Computed values

HSE06 gives the (112̄0) face of BaRhTeO₆ (space group No. 149) (t_film = 10.5 Å) (remark: doubtful: a missing or small moment may come from starting with too little spin, or none) a net spin moment of 0.00 μ_B/atom.
MS-B86bl predicts that Hf₂VSe₆ (space group No. 148) (remark: doubtful: the cells may be in different spin or electronic states, so their differences needn't come from the stated change) has a net spin moment of 0.13 μ_B/atom.
GGA-PBEsol gives the (100) surface of Cs2AuMnBr6 (space group I4/mmm) (3.9 Å film) a net spin moment of 0.40 μ_B/atom.
r²SCAN+rVV10 gives LiMnIrO₆ (space group No. 149) (remark: doubtful: the run may have ended in a false, metastable or unconverged electronic or spin state) a net spin moment of 0.55 μ_B/atom.
HSE06 predicts that the (010) surface of BaSrCrO4 (space group P21/m) (11.5 Å film) has a net spin moment of 0.29 μ_B/atom.
HSE06+D3(BJ) gives a two-dimensional structure of Ti₂VSe₆ (space group No. 12) (2 ML) a net spin moment of 0.18 μ_B/atom.
r²SCAN+rVV10 predicts that MnRhIrSi (space group No. 216) has a net spin moment of 1.25 μ_B/atom.
GGA-PBEsol predicts that the (112̄0) face of TlMnAsI₆ (space group No. 149) (t_film = 3.7 Å) has a net spin moment of 0.56 μ_B/atom.
HSE12s gives Na₂Li₂NpO₅ (space group No. 8) a net spin moment of 0.10 μ_B/atom.
r²SCAN gives the (110) surface of BaVS3 (space group C2221) (11.4 Å film) a net spin moment of 0.20 μ_B/atom.
GGA-PBEsol gives FeRu3Ga4 (space group P4/mmm) a net spin moment of 0.17 μ_B/atom.
LDA gives La₃RhO₇ (space group No. 63) a net spin moment of 0.18 μ_B/atom.
r²SCAN predicts that the (112̄0) face of Co₂Cu₃Al₂ (space group No. 160) (t_film = 6.5 Å) has a net spin moment of 0.54 μ_B/atom.
GGA-PBEsol predicts that NaHoS₂ (space group No. 166) (remark: not the ground state) has a net spin moment of 1.00 μ_B/atom.
GGA-PBEsol gives the (100) face of NdCo₂B₂ (space group No. 139) (t_film = 3.5 Å) a net spin moment of 0.99 μ_B/atom.
GGA-PBEsol gives the (112̄0) face of RbMnVCl₆ (space group No. 149) (t_film = 12.6 Å) a net spin moment of 0.78 μ_B/atom.